According to rev-vdW-DF2, tmm adsorbed on Ru(0001) (tmm: trimethylenemethane) has a shortest adsorbate-to-substrate C–Ru bond distance of 2.16 angstrom and a d(C–C) in the adsorbate of 1.45 angstrom.
At the r²SCAN+rVV10 level, HCl adsorbed on hydroxylated β-Ga<sub>2</sub>O<sub>3</sub>(010) with 5.8 terminal OH and 5.8 bridging OH per nm² (coverage 0.73 per nm², reacted: split into Cl (on Ga) and H (on O), 1 Cl-H bond opened) (remark: not checked against measurements; other products may be lower) shows an adsorption energy of the reacted state relative to the gas-phase molecule (negative if exothermic) of -1.44 eV.
At the DFT (r2SCAN) level, an O atom (bonded to 2 In and 1 Ga; 3.09 Å from the defect) at an O vacancy holding one H (charge +1; as H on metal; the missing O was bonded to 2 In and 1 Ga; nearest metals Ga at 1.8 Å, In at 2.2 Å, In at 3.0 Å, Ga at 3.7 Å and Ga at 3.7 Å) in amorphous InGaZnO4 (remark: such values missed their lab check; a learned potential made the glass) shows a ¹⁷O quadrupole coupling constant (C_Q) of 4.24 MHz and a η (EFG) of 0.08.
According to DFT (LDA), Zn/Si co-substituted wurtzite AlN with cation-site fractions of 16.7% Zn and 16.7% Si ((0001) film at +1% biaxial strain, one quasi-random Al32Zn8Si8N48 cell, single domain) (remark: not checked against measurements) has an e33 of 1.51 C/m2, an e31 of -0.52 C/m2, an e15 of -0.30 C/m2 and an effective piezoelectric stress coefficient e<sub>31</sub>,f of a clamped film of -0.98 C/m2.
At the r²SCAN with semicore states level, an O atom (bonded to 3 Ga at 1.88 to 2.04 Å) in amorphous indium-gallium oxide (1:5 In:Ga) (defect-free, quenched sample 2) (remark: such values missed their lab check; a learned potential made the glass) shows a ¹⁷O quadrupole coupling constant (C_Q) of 3.69 MHz.
According to optB88-vdW//r²SCAN+rVV10, the reaction O-[C3H9Si]* + Ru(dmpd)2 → O-Ru(dmpd)* + [C3H9Si]dmpd (Ru(dmpd)2 = bis(2,4-dimethylpentadienyl)ruthenium) at a full inhibitor layer of (dimethylamino)trimethylsilane (bound by SiMe3(NMe2) + H* → SiC3H9* + C2H7N; 2.8 per nm²) on a-SiO<sub>2</sub> slab with 4.1 surface OH per nm² (1.45 nm² cell) (remark: not checked against measurements; from a constrained structure, not a true saddle; one patch of a glass that a learned potential made; the slab has a lower form) has an E<sub>TS</sub> relative to the separated reactants of 3.80 eV and an activation barrier relative to the adsorbed state of 4.64 eV.
At the transition-state theory on rev-vdW-DF2//r²SCAN+rVV10 level, the reaction C2F3O2* → C2F3O* + O* at a full inhibitor layer of CF3COOH (bound by CF3COOH → C2O2F3* + ½ H2; 6.1 per nm²) on clean Cu(111) surface (1.48 nm² cell) (remark: r2SCAN+rVV10 missed its lab check on layers' densities and losses; other bonds change too) shows a decadic logarithm of the rate constant for the forward step in s⁻¹ at 250 °C of -8.4.
According to optB86b-vdW on r²SCAN geometries, vacancy-mediated migration of Co in TaN (#187) (on Ta's site, paired with a vacancy of Ta) (remark: not checked against measurements; activation energies built on it missed their lab check) has a barrier to migration parallel to the (001) plane of 2.96 eV, an upper bound on the 3D migration barrier of 3.91 eV and an energy of the highest solute–vacancy exchange transition state above the lowest-energy solute–vacancy pair of 1.48 eV.
At the CCSD(T)//ωB97X-D3(BJ) level, Br atom elimination from RuBr(CO)<sub>3</sub> upon gas-phase electron capture to leave the Ru(CO)<sub>3</sub>⁻ anion (remark: not checked against measurements) shows a thermochemical threshold at 0 K of 1.16 eV.
At the r²SCAN ΔSCF on r²SCAN+rVV10 geometries level, a Cl atom (bonded to Si of the surface; one of 2 alike) of reacted WCl6 (split into Cl4W (on Ni and Si) and 2 × Cl (on Si)) on clean (010)-oriented NiSi surface (Pnma convention, b shorter than a and c) (coverage 0.89 per nm²) (remark: its lab check passed, but had no case like this; the thin slab distorts; the surface is metastable, as it has a lower form; other products may be lower) shows an E<sub>B</sub>(Cl 2p3/2) (E<sub>F</sub> = 0, calibrated to one experimental line) of 198.51 eV.
According to RPBE, Zr at a Σ3(110) twist GB in bcc Mo (one solute atom per 0.84 nm²) (remark: the same calculation in r2SCAN missed its lab check) has a segregation energy at the most stable site, relative to a substitutional site in bulk Mo (negative = favorable segregation) of 0.03 eV.
According to r²SCAN-D4//ωB97X-D3(BJ), the electron-induced dipolar dissociation of gaseous AsHI into I⁻ and AsH⁺ (remark: not checked against measurements) has a thermochemical threshold at 0 K of 8.94 eV.
According to HSE06 on r²SCAN geometries, an O atom (bonded to 2 In and 2 Zn at 1.98 to 2.21 Å) (the higher in coupling of 2 such) in amorphous mixed oxide of indium, gallium and zinc in the atomic proportions 3:1:2 (defect-free, quenched sample 2) (remark: such values missed their lab check; a learned potential made the glass; the sign means little, as η is near 1) has a ¹⁷O quadrupole coupling constant (C_Q) of 2.14 MHz.
According to scalar-relativistic Hartree-Fock, an isolated neutral Cl–As atom pair (lowest electronic state found, head-on collision, by centre-of-mass energy) (remark: not checked against measurements) has a classical turning point at 1 eV of 1.745 angstrom, a classical turning point at 3 eV of 1.657 angstrom, a classical turning point at 10 eV of 1.489 angstrom, a classical turning point at 30 eV of 1.278 angstrom, a classical turning point at 100 eV of 1.000 angstrom and a classical turning point at 300 eV of 0.737 angstrom.
According to RPBE, a twin boundary on the (11-24) plane of WC-structure WC (remark: not checked against measurements; a lower structure may exist) has an interfacial work of separation of 4.39 J/m^2.
According to RPBE//rev-vdW-DF2, BH<sub>3</sub>* + Cl* → BH<sub>2</sub>* + HCl* on Rh(111) (6.0 Cl/nm² precoverage) (1.01 nm² cell) (remark: the barrier may be too high, as the path starts above the reactants' lowest state; the layer rearranges into a higher form than its reference, and a lower one may exist; only an estimate, as no saddle converged; the clean surface's value is doubtful) has a ΔΔE_TS (covered − clean, each vs. gas phase) of 1.16 eV.
According to PBEsol on r²SCAN geometries, the recoil ejection of Br from the surface of H-terminated Si(100)-(2×1) (initially one H per dimer atom) with 5.1 H atoms per nm² replaced by Br (kick along the outward normal to the Br atom, which has 1 Br-Si bond to the surface and is outermost, 1.18 nm² cell at 0 K) (remark: the same calculation in r2SCAN missed its lab check on differences between elements' cohesive energies) has a vertical dissociation energy for removing a neutral bromine atom at fixed geometry of 3.79 eV.
At the hybrid DFT (HSE06) level, Sn<sub>Ti</sub> in anatase TiO<sub>2</sub> (#141) (charge +1, spin 1/2, about C2v symmetry, nucleus: Sn with 6 O at 2.00 to 2.19 Å, part of the defect, 2.19 Å from the atom with the most spin) shows an atomic spin population (Voronoi partitioning) of -0.004 electrons, a PAW-sphere s spin population of the atom of -0.003 electrons, a local p-channel spin population (PAW-sphere projection) of -0.005 electrons, a d-orbital spin population in the atom's PAW sphere of -0.001 electrons and a N<sub>f</sub>↑ − N<sub>f</sub>↓ in the atom's PAW sphere of 0.001 electrons.
At the PBEsol + Landauer transport level, Ta substituting for Mo at the (112)[1-10] symmetric tilt grain boundary in C11b MoSi2 (1.22 solute atoms per nm²) (remark: the same calculation in r2SCAN missed its lab check on pure metals' clean boundaries; may not be converged; sensitive to the cell, as the crystal has few channels) shows a solute-induced increase in specific grain boundary resistance of 4.8 fΩ m², a resistance–area product (RA) of 18.5 fΩ m², an average electron reflection coefficient of 72.7 % and a specific Landauer conductance (per unit area) of 0.03938 ×10¹⁵ S/m².
According to r²SCAN+rVV10//rev-vdW-DF2, cyclo[C(CHCH<sub>3</sub>)CCCHCH]/NiSi<sub>2</sub>(111) adsorption system (Si-terminated surface) (remark: the same calculation in rev-vdW-DF2 missed its lab check) has a formation energy w.r.t. CH<sub>4</sub>(g) + H<sub>2</sub>(g) of 8.47 eV.
According to r²SCAN+rVV10, tetrakis(dimethylamido)hafnium adsorbed on a full inhibitor layer of trimethoxy(propyl)silane (bound by Si(nPr)(OMe)3 → SiC5H13O2* + CH2O* + ½ H2; 2.0 per nm²), less one molecule per cell, on clean W(110) surface (1.48 nm² cell) (remark: not checked against measurements; the reference layer relaxed to a lower form) has a molecular E<sub>ads</sub>, negative for exothermic adsorption of -1.97 eV.
At the optB88-vdW//rev-vdW-DF2 level, dissociation of adsorbed cyclo[CH(SiI<sub>2</sub>)CHCHCHCH] into adsorbed Cp and adsorbed SiI<sub>2</sub> on Si-terminated C54-TiSi<sub>2</sub>(111) (remark: the same calculation in rev-vdW-DF2 missed its lab check) shows an energy barrier for the surface reaction from the adsorbed initial state of 0.39 eV.
At the harmonic transition-state theory on r²SCAN+rVV10//rev-vdW-DF2 level, cyclo[C(CHCH<sub>3</sub>)CHCHCHCH]* + * → cyclo[C(CHCH<sub>2</sub>)CHCHCHCH]* + H* on CoAl(110) (Al/Co-terminated) (remark: the same calculation in rev-vdW-DF2 missed its lab check on barriers; the slab's lower magnetic state isn't used) shows a 200 °C forward rate constant, log10(k/s⁻¹) of 11.7, a 300 °C forward rate constant, log10(k/s⁻¹) of 11.8, a 400 °C forward rate constant, log10(k/s⁻¹) of 11.9, a base-10 logarithm of the per-site reverse rate constant in s⁻¹ at 300 °C and unit coverages of 5.2 and a log10 of the reactive sticking probability at 300 °C of 0.0.
According to hybrid DFT (HSE06), the Ti<sub>Hf</sub>-F<sub>i</sub> associate in monoclinic HfO<sub>2</sub> (in its lowest form at each charge) (remark: not checked against measurements) has a change in charged-state formation energy at E<sub>F</sub> = VBM, q = -1, hydrostatic ΔV/V = -1.5% of -37 meV, a change in charged-state formation energy at E<sub>F</sub> = VBM, q = -1, hydrostatic ΔV/V = +1.5% of 55 meV, a formation energy at -2% (001) biaxial strain relative to the unstrained crystal, charge state -1, Fermi level at the valence band maximum of -144 meV, a formation energy at +2% (001) biaxial strain relative to the unstrained crystal, charge state -1, Fermi level at the valence band maximum of 96 meV, a formation energy relative to the unstrained crystal at -1% strain under [100] uniaxial stress, charge -1, Fermi energy at the valence band edge of -38 meV and a formation energy relative to the unstrained crystal at +1% strain under [100] uniaxial stress, charge -1, Fermi energy at the valence band edge of 37 meV.